First-principles data

Compound, Space group, Case, Functional, Result
ordered Al0.75In0.25N, "Pm-3m, #221", -, DFT-PBE, formation energy referenced to the Fm-3m phases of AlN and InN 264.6 meV/atom
ordered Ta0.5Nb0.5N, "P-6, #174", "neutral Ta vacancy defect (VTa) (3-fold site), 36 atoms per supercell, pure elements as reference", MACE-MPA-0 (machine-learned potential), defect formation enthalpy ΔH_f 1.94 eV
PtCu2, P-3m1, -, DFT-PBE, average volume per atom 13.4 Å³/atom
diantimony tritelluride, "Pnma, #62", -, PET-OMat-S+D3(BJ) (machine-learned potential), lowest ω_opt(Γ) (< 0 if imaginary) 12.79 1/cm